Simulation summary

According to RPBE//r2SCAN+rVV10, the etch step (*Si)2(*SiH)SiF + HF(g) + H2O(g) → (*Si)2SiF2 + *SiH2 + H2O(g) (HF breaking the Si-Si dimer bond, with H2O as the proton's relay; doped with P; P in place of a subsurface Si, two bonds from the site) on Si(100)-(2×1), with one H on each dimer atom (1.18 nm² cell) (remark: r2SCAN+rVV10 missed its lab check on barriers; a higher saddle may lie on the way; a state is metallic, and so sensitive to the k-mesh; for very heavy doping, and the dopant's effect is uncertain by about 0.1 eV; the saddle covers only part of the step) has a reaction barrier measured from the adsorbed initial state of 1.48 eV, a transition-state energy relative to the separated reactants of 1.17 eV and a ΔE‡_rev (adsorbed products → TS) of 1.96 eV.
At the ωB97M-V//r2SCAN+rVV10 with a CCSD(T) cluster correction level, the ligand transfer F* + SOCl2 → Cl* + SOFCl, which hands Cl to a top Si atom (originally bonded to 3 O and 1 F) on α-cristobalite SiO2(101) at a surface fluorine density of 4.9 nm⁻² (A = 1.63 nm² per surface cell) (remark: r2SCAN+rVV10 missed its lab check on barriers) shows a reaction barrier with respect to the adsorbed reactant of 2.58 eV, a transition-state energy relative to the separated reactants of 2.24 eV, a barrier for the reverse step, starting from the adsorbed products of 1.93 eV and an overall activation barrier including product desorption (maximum energy increase from any state to a subsequent one) of 2.58 eV.
According to RPBE//r2SCAN+rVV10, the etch step (*N)2(*NH)Si(NH2) + HF(g) → (*N)(*NH)SiF(NH2) + *NH (HF breaking the Si-N back bond (to *N), with a neighbouring group of the surface as the proton's relay) on β-Si3N4 (0001) slab with 6.0 surface NH2 and 6.0 surface NH per square nanometer (A = 1.50 nm² per surface cell) (remark: r2SCAN+rVV10 missed its lab check on barriers) has a reaction barrier with respect to the adsorbed reactant of 2.07 eV and a transition-state energy relative to the separated reactants of 1.63 eV.
According to rev-vdW-DF2//r2SCAN+rVV10, the reaction SnH2* → Sn* + H2(g) (elimination from an adsorbed fragment; the group's H leaves with one of its own H atoms) bridging the two atoms of one dimer (Ge and Ge) on otherwise unpassivated Si(001)-(2×1) with Ge in the topmost layer (lateral cell area of 2.36 nm²) (remark: not checked against measurements; the surface rearranged as it relaxed) has a barrier height with respect to the start of the path of 0.77 eV and a ΔE‡_rev (adsorbed products) of 0.94 eV.
At the HSE06-D3(BJ)//r2SCAN+rVV10 level, the reaction C6H9* + H* → BuCCH at a full inhibitor layer of 1-hexyne (bound by BuCCH + OH* → C6H9* + H2O; 5.0 per nm²) on amorphous HfO2 surface bearing 6.7 OH groups per nm² (slab cell with a surface area of 1.19 nm²) (remark: r2SCAN+rVV10 missed its lab check on layers' densities and losses; one patch of a glass that a learned potential made; the reference surface relaxed to a lower form) shows an activation energy barrier of 0.80 eV, a reaction energy ΔE, products in the adsorbed state of 0.05 eV, an energy change of reaction, with the gaseous product released from the surface of 0.62 eV and a byproduct desorption energy, E_des of 0.57 eV.
According to ωB97M-V//r2SCAN+rVV10, the reaction MoF6 → MoF5* + F* on amorphous Al2O3 with 7.2 F per nm² (1.11 nm² cell) (remark: r2SCAN+rVV10 missed its lab check on barriers; a lower, reacted state exists; includes a rearrangement of the surface; one patch of a glass that a learned potential made; the slab has a lower form) has an energy barrier with respect to the adsorbed state of 0.09 eV.